Computed values

At the rev-vdW-DF2 level, the Al(acac)Cl₂ adsorbate on Al-terminated NiAl(100) (acac: acetylacetonate) (remark: an adsorbate has partly split) shows a d_max(C-O) within the adsorbate of 1.49 Å and a d_max(Al-Cl) within the adsorbate of 2.72 Å. According to r2SCAN+rVV10, the band of the antisymmetric C-H stretch of CH3 bonded to C (mixed with the antisymmetric C-H stretch of CH2 bonded to C and Zn; the lower in wavenumber of 2 such; 3 modes per cell) at the reacting site after the step ZnEt2 → ZnEt* + Et* on Ru(0001) with hcp-site O at one-quarter-monolayer coverage in a (2×2) arrangement (cell area 1.0 nm²) (remark: the product may have lower forms) has a bond length averaged over the stretching bonds of 1.095 Å, a bond-projected interatomic force constant in Cartesian coordinates of 29.1 eV/Å² and a share of the assigned vibration in the band of 65 %. At the PBEsol on r2SCAN geometries level, an extra Ir atom in amorphous MgAl2O4 (charge -1, Fermi level at mid-gap, mean over cells' lowest sites) (remark: not checked against measurements; a learned potential made the glass) shows a solution energy relative to bulk Ir of 4.91 eV and an insertion energy relative to an isolated Ir atom of -3.47 eV. At the harmonic transition-state theory on r2SCAN+rVV10//rev-vdW-DF2 level, MoO₂Cl₂(a) → MoO₂Cl(a) + Cl(a) on Si-terminated Mo₃Si(110) predosed to a coverage of 5.9 I atoms/nm² (surface cell area 1.35 nm²) (remark: the same calculation in rev-vdW-DF2 missed its lab check on clean surfaces' barriers; the barrier may be far too high, as the path may not begin at the reactant's lowest pose; the layer rearranges into a higher form than its reference, and a lower one may exist; may be too fast, as any rise to the separated fragments isn't counted) shows a decadic logarithm of the forward rate coefficient in s⁻¹ at 200 °C of 1.1, a decadic logarithm of the forward rate coefficient in s⁻¹ at 300 °C of 3.0, a decadic logarithm of the forward rate coefficient in s⁻¹ at 400 °C of 4.4 and a log10 γ (reaction probability per gas-phase collision with the surface, no blocking by the layer, 300 °C) of -9.2. According to HSE06, B on Ge's site next to S on Ge's site in diamond-cubic Ge (Fd-3m) (at the measured lattice, charge 0, spin 1/2, about Cs symmetry, nucleus: S with 1 B at 2.01 Å and 2 Ge at 2.46 Å, part of the defect, 2.96 Å from the atom with the most spin) (remark: the isotropic part lacks core polarization) has a sulfur-33 hyperfine interaction principal value closest to zero of 97.5 MHz, a ³³S A-tensor eigenvalue with the middle absolute value of 98.5 MHz and a largest-magnitude principal value of the ³³S hyperfine tensor of 126 MHz. At the harmonic transition-state theory on rev-vdW-DF2 level, the reaction MoO2(acac)2* → MoO2(acac)* + acac* on Mo(110) precovered with 24.0 B per nm² (1.75 nm² cell, acac: acetylacetonate) (remark: this method missed its lab check on clean surfaces' barriers; the search may have missed a lower arrangement of the layer; the saddle is mainly another motion than the bond's breaking; may be too fast, as any rise to the separated fragments isn't counted) shows a log₁₀ of the surface reaction probability per collision from the gas phase at 300 °C of 0.0. At the rev-vdW-DF2 level, atomic N adsorbed on Rh(111) precovered with 2.5 Me-amd per nm² (1.57 nm² cell, Me-amd: N,N'-dimethylacetamidinate) shows a Bader charge on the adsorbate (net) of -0.72 e, a work-function difference between the surface with and without the adsorbate of 0.04 eV and a highest harmonic vibrational frequency of the adsorbate of 520 1/cm. According to ωB97M-V/SMD//B3LYP-D4 with no outer waters, aqueous [Sb(C3H2O4)(OH)4]⁻ (octahedral, singlet, ligand bound by 2 carboxyl O; ligand, in any protonation state: malonate) has a Sb-O(carboxyl) bond order (Wiberg) of 0.43, a lowest Sb–OH WBI of 0.61 and a largest Sb–O(hydroxo) Wiberg bond index of 0.62. At the r2SCAN level, a Ga atom (bonded to 5 O; 2.40 Å from the defect) at interstitial H (charge +1; as a hydroxyl; nearest metals Ga at 2.4 Å, Ga at 2.4 Å, Ga at 2.6 Å, Ga at 2.9 Å and Ga at 2.9 Å) in amorphous Ga-Zn-O with Ga:Zn = 2:1 (remark: such values missed their lab check; a learned potential made the glass; includes a lasting rearrangement of the glass) shows a C_Q (e²qQ/h) of ⁷¹Ga of 15.1 MHz and an EFG tensor asymmetry of 0.09. According to r2SCAN on r2SCAN+rVV10 geometries, a surface Al atom (bonded to 7 Al, and to Cl and Ta of the adsorbate; 0.3 Å above the adsorbate-free surface's top heavy atom) beside the adsorbed product of the step TaCl5 → TaCl4* + Cl* on clean (111) surface of aluminum (areal coverage of 0.91 per square nanometer) (remark: the product may have lower forms) has a net Bader charge of the aluminum atom in the ground state of 0.69 e and a q_Bader(Al) with the core hole (hole charge included) of -0.57 e. At the HSE06 on r2SCAN geometries level, an O atom (bonded to 3 In and 1 Zn; 2.77 Å from the defect) at an O vacancy holding one H (charge +1; as H on metal; the missing O was bonded to 2 In, 1 Ga and 1 Zn; nearest metals Ga at 1.6 Å, Zn at 2.1 Å, In at 2.4 Å, In at 2.5 Å and Ga at 3.2 Å) in a-InGaZnO (In:Ga:Zn = 4:1:1) (remark: such values missed their lab check; a learned potential made the glass) shows a nuclear quadrupole coupling constant C_Q of ¹⁷O of 3.95 MHz. According to r2SCAN on HSE06 geometries, a F interstitial paired with an O interstitial in zinc-blende Si₀.₅Ge₀.₅ (chemically ordered alloy, defect charge 0, total spin 1/2, approximate point group Cs) (remark: this charge is never the stable one; sensitive to the k-mesh) has a total spin-up minus spin-down population of the F atoms of 0.01 electrons, a total spin-up minus spin-down population of the Ge atoms of 0.61 electrons, a total spin-up minus spin-down population of the O atoms of 0.04 electrons and a total spin-up minus spin-down population of the Si atoms of 0.33 electrons. At the r2SCAN level, Al3 Nb1 (I4/mmm) (D022, uniaxial [100] tension under a fixed hydrostatic pressure of 4 GPa, all other stress components relaxed, stress and strain taken as increments from the hydrostatic state) shows a transverse strain along [010] at 1% tensile strain of -0.4 %, a transverse strain along [010] at 2.5% tensile strain of -0.9 %, a transverse strain along [010] at 5% tensile strain of -1.7 %, a transverse strain along [010] at 7.5% tensile strain of -2.5 %, a transverse strain along [010] at 10% tensile strain of -3.3 % and a transverse strain along [010] at 12.5% tensile strain of -4.2 %. At the PBE0-D3(BJ)/SMD//B3LYP-D4 level, the HO₂⁻-mediated cleavage of the Si-N bond of the silicon nitride cluster model Si(NHSiH₃)₂(OH)-NHSiH₃ in water, the O-O bond of HO₂⁻ staying intact (associative pathway, 3 additional explicit waters, etchant concentration 1 mol/L) (remark: this method missed its lab check; the change with temperature is unreliable; ωB97M-V's Si-N barriers are far below those from measured etch rates) shows a log10 k (Eyring, per bond, k in s⁻¹, 80 °C, 1 M etchant) of 4.0. According to transition-state theory on HSE06-D3(BJ)//r2SCAN+rVV10, the etch step (*C)2CH2 + H(g) → (*C)CH3 + *C• (H• breaking the C-C back bond; once the site has reacted with 1 H2) on diamond(100)-(2×1) with H on both atoms of every dimer, one each (1.01 nm² surface cell) (remark: this method missed its lab check on barriers; semilocal DFT tends to lower or remove radicals' barriers) has a base-10 logarithm of the forward rate per unoccupied site in s⁻¹, from the gas at 1 Torr, 25 °C of -21.4, a base-10 logarithm of the forward rate per unoccupied site in s⁻¹, from the gas at 1 Torr, 250 °C of -10.1 and a base-10 logarithm of the forward rate per unoccupied site in s⁻¹, from the gas at 1 Torr, 600 °C of -4.1. At the r2SCAN level, an additional H atom in a-Ti₄₂C₁₇N₄₁ (energetically preferred site at half saturation, equilibrated with an ideal H₂ gas reservoir, averaged over cells) (remark: not checked against measurements; a learned potential made the glass) shows a gas pressure at 25 °C as log₁₀(p/bar) of -7.1, a gas pressure at 100 °C as log₁₀(p/bar) of -4.3 and a gas pressure at 400 °C as log₁₀(p/bar) of 0.8. At the HSE06 level, substitutional Au paired with substitutional Ge in diamond cubic Si (Fd3̄m) (charge +1, spin 1, about Cs symmetry, nucleus: Ge with 3 Si at 2.39 to 2.40 Å and 1 Au at 2.57 Å, part of the defect, 2.57 Å from the atom with the most spin) (remark: the ground state is unsure; the isotropic part lacks core polarization) shows a smallest-magnitude principal value of the ⁷³Ge hyperfine tensor of 1.15 MHz, an intermediate-magnitude principal value of the ⁷³Ge hyperfine tensor of 2.01 MHz and a ⁷³Ge A-tensor eigenvalue of largest magnitude of 2.65 MHz. According to r2SCAN + Kubo-Greenwood on PBEsol geometries, antisite disorder in CoAl (Pm-3m) (long-range order parameter 0.51, where 1 is ordered and 0 random, begun with parallel moments, atoms at rest, averaged over directions, two spin channels in parallel) (remark: not checked against measurements; spin mixing could raise it; functionals differ widely on it; a cell changed shape, which a film might not allow; this functional tends to overestimate metals' moments) has a ρ_res of 94.4 micro-ohm cm. At the PBEsol level, bulk diffusion of Ti in fcc Cu (remark: the same calculation in r2SCAN missed its lab check) shows a sum of migration energy and any defect formation energy of 1.97 eV. According to HISS, silicon dangling bond with two Si neighbors and one O neighbor, near the interface between Si(001) and HfSiO₄ (0.7 Å into the Si from interface 1, the upper (001) face of Si against HfSiO4, total charge 0, reaction: Si-H + HCl → Si-Cl + H2) (remark: one path at one site in one model; not checked against measurements) has a forward activation energy of 0.83 eV. At the HSE06 level, a regular Si-Si bond near the SiO₂/Si₀.₇₅Ge₀.₂₅(001) interface with Si₀.₇₅Ge₀.₂₅ strained to Si (depth in Si₀.₇₅Ge₀.₂₅ = 1.5 Å, relative to interface 1) (remark: one site in one model; one charge is only metastable; this method missed its lab check) shows a trap energy ET − EV for the +2/0 transition, with respect to the Si₀.₇₅Ge₀.₂₅ valence band of -0.84 eV. According to rev-vdW-DF2 on r2SCAN+rVV10 geometries, the reaction Ti-O + H2 → Ti-H + H-O of one molecule with one Ti-O bond in SrTiO₃ in non-crystalline form (at one 1.84 Å bond picked for a low product, with the attacked Ti bonded to 5 O, and the leaving O to 1 Ti and 4 Sr at angles of 89°, 95°, 105° and 159° to the bond) (remark: not checked against measurements; a learned potential made the glass; other bonds change too; the search is unsure in glasses with a metal) has an energy of the molecular precursor state relative to the gas-phase molecule plus the empty glass of 0.38 eV. At the HSE06-D3(BJ)//r2SCAN+rVV10 level, the ligand transfer F* + B(NMe2)3 → NMe2* + BF(NMe2)2, which hands NMe2 to a top Zn atom (originally bonded to 4 F and 1 O) on fluorinated wurtzite ZnO (101̄0) surface with an F coverage of 11.9 nm⁻² (1.34 nm² surface cell) (remark: not checked against measurements; its electronic state is in doubt; the surface is metastable, as it has a lower form) shows an E_ads of the reactant prior to reaction (more negative = stronger binding) of -0.63 eV. At the ωB97M-V//ωB97X-D3(BJ) level, the product complex of the gas-phase ligand exchange Ti(N(CH3)2)4 + AlI3 → Ti(N(CH3)2)3I + Al(N(CH3)2)I2 (spin multiplicity 1) (remark: not checked against measurements) shows a H_rel (298 K, separated reactants as zero) of -222.2 kJ mol⁻¹.